Calculated properties

dried a-SiO2 with strained, exposed Si atoms and 1.4 free OH groups per nm², I atom (in HI2Si; bonded to Si; one of 2 alike) of reacted SiH2I2 (split into HI2Si (on O) and H (on Si)), adsorbed at an areal density of 0.69/nm² by HSE06 ΔSCF on r²SCAN+rVV10 geometries (remark: not checked against measurements; one small patch, and a learned potential made the glass; the surface is metastable, as it has a lower form; other products may be lower) => I 3d5/2 binding energy minus that of I bonded to Si in gaseous SiH2I2 -0.65 eV
Ru(0001), with a full layer of H in fcc hollows, I atom (bonded to 3 Ru of the surface) of reacted SiI4 (split into I3Si (on Ru) and I (on Ru)), coverage 0.99 per nm² by PBEsol ΔSCF on r²SCAN+rVV10 geometries (remark: not checked against measurements; other products may be lower) => ΔBE(I 3d5/2) vs. I bonded to Si in SiI4(g) (adsorbate-free surface work function Φ added) -1.87 eV
hydroxylated monoclinic HfO2 (-111) facet with 2.3 terminal OH and 2.3 μ-OH groups per nm², I atom (in HfI2; bonded to Hf) of the adsorbed product of the step O-H* + O-HfI3* → (O)2HfI2* + HI (earlier: HfI4 binds at O-H and loses I as HI), adsorbed at an areal density of 0.76/nm² by HSE06 ΔSCF on r²SCAN+rVV10 geometries (remark: not checked against measurements; the product may have lower forms) => I 3d5/2 binding energy minus that of I bonded to Hf in gaseous HfI4 -2.15 eV
bare (0001) surface of α-Al2O3, I atom (bonded to Hf) of intact adsorbed HfI4, adsorbed at an areal density of 0.73/nm² by r²SCAN ΔSCF on r²SCAN+rVV10 geometries (remark: not checked against measurements; at best metastable, as a reacted form is lower) => I 3d5/2 binding energy minus that of I bonded to Hf in gaseous HfI4 -2.45 eV, initial-state I 3d5/2 chemical shift referenced to Hf-bonded I in the free HfI4 molecule -1.50 eV, screening contribution to the I 3d5/2 binding energy shift with respect to I bound to Hf in gaseous HfI4 -0.95 eV
O-terminated TiN(111) (1 ML of O on the sites of the next N layer, with H on one third of the O atoms), I atom (bonded to Hf; accepting an H bond from O; one of 4 alike) of intact adsorbed HfI4, adsorbed at an areal density of 1.08/nm² by PBEsol ΔSCF on r²SCAN+rVV10 geometries (remark: not checked against measurements; an idealized termination) => ΔBE(I 3d5/2) vs. I bonded to Hf in HfI4(g) (adsorbate-free surface work function Φ added) -3.35 eV
Si(100)-p(2×2) (clean, buckled dimers), I atom (in I2Si; bonded to Si, and to Si of the surface; one of 2 alike) of reacted SiI4 (split into I2Si (on Si) and 2 × I (on Si)), adsorbed at an areal density of 0.85/nm² by HSE06 ΔSCF on r²SCAN+rVV10 geometries (remark: not checked against measurements; other products may be lower) => I 3d5/2 binding energy minus that of I bonded to Si in gaseous SiI4 -1.44 eV
Ir(111) surface with a 1/4 ML (2×2) oxygen overlayer in fcc hollow sites, I atom (bonded to H, and to Ir of the surface; donating an H bond to O) of intact adsorbed HI, adsorbed at an areal density of 0.98/nm² by PBEsol ΔSCF on r²SCAN+rVV10 geometries (remark: not checked against measurements; at best metastable, as a reacted form is lower) => ΔBE(I 3d5/2) vs. I bonded to H in HI(g) (adsorbate-free surface work function Φ added) -1.23 eV
clean Cu(111), I atom (bonded to 3 Cu of the surface) of reacted HI (split into I (on Cu) and H (on Cu)), adsorbed at an areal density of 1.14/nm² by RPBE ΔSCF on r²SCAN+rVV10 geometries (remark: not checked against measurements; other products may be lower) => ΔBE(I 3d5/2) vs. I bonded to H in HI(g) (adsorbate-free surface work function Φ added) -3.46 eV